Simulation summary

Within r2SCAN+rVV10, the reaction Si-N + CH3OH → Si-OCH3 + H-N of one molecule with one Si-N bond in amorphous Si44N62H26 (a model of SiN:H at 20 at.% H concentration) (averaged over 3 representative bonds) (remark: barely checked against measurements; the glass is a bond-switching model; probably about 0.2 eV too low, to judge by coupled cluster on molecules; many such bonds gave no path; at some sites the attacked bond doesn't fully break; a higher saddle may lie on the way; at some sites it includes the molecule's move from another atom, where it may react more easily) is found to have an activation barrier ΔE‡ referenced to the molecule's most stable precursor state at the bond of 1.84 eV.
The reaction HfCl4 → HfCl3* + Cl* on amorphous Al2O3 with 7.2 OH per 100 Å² of surface (supercell area of 1.11 nm²) was studied in rev-vdW-DF2//r2SCAN+rVV10 (remark: r2SCAN+rVV10 missed its lab check on barriers; includes a surface proton's move; one patch of a glass that a learned potential made; other bonds change too; the slab has a lower form), where its activation energy from the adsorbed state equals 0.12 eV.
The reaction SnH4(g) → SnH3* + H* (dissociative adsorption) at the two atoms of one dimer (bare Ge and bare Ge) on 2×1-reconstructed Ge(001), otherwise H-terminated (surface supercell of 2.56 nm²) was studied in RPBE//r2SCAN+rVV10 (remark: r2SCAN+rVV10 missed its lab check on barriers), where its activation barrier relative to the adsorbed state equals 0.04 eV, its transition-state energy relative to the separated reactants equals 0.20 eV, its reverse barrier equals 1.48 eV and its overall kinetic barrier (largest cumulative energy climb between any state and a later one) equals 0.20 eV.
Within ωB97M-V//r2SCAN+rVV10, the reaction H2(g) + Br* → H* + HBr(g) (exchange with a surface group; the two bonds swap partners) at a surface Si atom on Br-covered Si(001)-2×1 (2.36 nm² cell) (remark: not checked against measurements) is found to have an activation barrier relative to the adsorbed state of 2.11 eV, a transition-state energy relative to the separated reactants of 2.07 eV and a reverse activation energy from the adsorbed products of 1.46 eV.
Within r2SCAN+rVV10, the etch step *MoOF3 + *F → MoOF4(g) (the Mo is an adatom, and takes F from the terrace) on Mo(110) with its terrace covered by 8.0 F per nm² (cell area 1.12 nm²) (remark: not checked against measurements; a higher saddle may lie on the way; the reference surface isn't in its lowest form) is found to have an activation energy barrier of 0.80 eV, a reverse activation energy from the adsorbed products of 0.42 eV and a highest overall barrier between any state and a later state, with the desorption step counted of 4.11 eV.
The reaction C3H9Si* + H2 → C3H10Si + H* at a full inhibitor layer of (dimethylamino)trimethylsilane (bound by SiMe3(NMe2) + H* → SiC3H9* + C2H7N; 3.4 per nm²) on amorphous TiO2 with 4.1 OH per nm² (1.46 nm² cell) was studied in rev-vdW-DF2//r2SCAN+rVV10 (remark: r2SCAN+rVV10 missed its lab check on layers' densities and losses; one patch of a glass that a learned potential made), where its activation energy from the adsorbed state equals 2.10 eV, its transition-state energy relative to the separated reactants equals 2.01 eV, its ΔE, separated reactants → adsorbed products equals 0.76 eV, its net reaction energy with reactants and products at infinite separation equals 0.98 eV and its energy cost of desorbing the volatile by-product equals 0.23 eV.
Within r2SCAN+rVV10, the reaction RuCpEt(CO)2 → Ru(C5H5)Et(CO)* + CO* (RuCpEt(CO)2 = dicarbonyl(cyclopentadienyl)(ethyl)ruthenium) on bare platinum(111) (supercell area of 1.07 nm²) (remark: this method missed its lab check on barriers; its electronic state is in doubt) is found to have an activation energy from the adsorbed state of 0.33 eV and a transition-state energy relative to the separated reactants of -2.37 eV.
The ligand transfer F* + GeCl4 → Cl* + GeFCl3, which hands Cl to a top Al atom (originally bonded to 5 F) on (01-12) surface of α-AlF3 at its pentacoordinate site (cell area 1.92 nm²) was studied in RPBE//r2SCAN+rVV10 (remark: r2SCAN+rVV10 missed its lab check on barriers; a lower path may exist), where its activation barrier relative to the adsorbed state equals 0.59 eV, its transition-state energy relative to the separated reactants equals 0.93 eV and its reverse activation energy from the adsorbed products equals 0.03 eV.
The reaction O-H* + Hf(NEtMe)4 → O-Hf(NEtMe)3* + HNEtMe (Hf(NEtMe)4 = tetrakis(ethylmethylamido)hafnium) at a full inhibitor layer of acetylacetone (enol) (bound by Hacac + OH* → C5H7O2* + H2O; 3.3 per nm²) on amorphous HfO2 with 6.7 OH per 100 Å² of surface (supercell area of 1.19 nm²) was studied in r2SCAN+rVV10 (remark: not checked against measurements; a surface atom is drawn up, over an unknown barrier; an unconfirmed saddle; crowded by its periodic images; one patch of a glass that a learned potential made), where its activation energy from the adsorbed state equals 1.98 eV.
The reaction MoO2Cl* → MoO2* + Cl* (further dissociation; following MoO2Cl2 → MoO2Cl* + Cl*; the grafted Mo is bonded to two O of the surface) on wurtzite-structured ZnO(10-10) with no adsorbates (surface supercell of 1.34 nm²) was studied in r2SCAN+rVV10 (remark: not checked against measurements), where its barrier height equals 0.48 eV and its reverse barrier equals 0.17 eV.
Within r2SCAN+rVV10, the reaction MoCp2H2 → MoH(C5H5)2* + H* (MoCp2H2 = bis(cyclopentadienyl)dihydridomolybdenum) on Cu2O(100) with bridging OH at an areal density of 5.6/nm², standing in for copper's native oxide (supercell area of 1.43 nm²) (remark: this method missed its lab check on barriers; a lower path may exist) is found to have an activation energy from the adsorbed state of 1.64 eV and a transition-state energy relative to the separated reactants of 0.57 eV.
Within optB88-vdW//r2SCAN+rVV10, the reaction C6H9* + H2O → hexyne + OH* at a full inhibitor layer of 3-hexyne (bound by hexyne → C6H9* + ½ H2; 2.8 per nm²) on bare TiN(100) (1.78 nm² cell) (remark: r2SCAN+rVV10 missed its lab check on layers' densities and losses) is found to have an activation energy from the adsorbed state of 0.55 eV, a transition-state energy relative to the separated reactants of -0.49 eV, a ΔE, separated reactants → adsorbed products of -1.41 eV, a net reaction energy with reactants and products at infinite separation of -0.10 eV and an energy cost of desorbing the volatile by-product of 1.31 eV.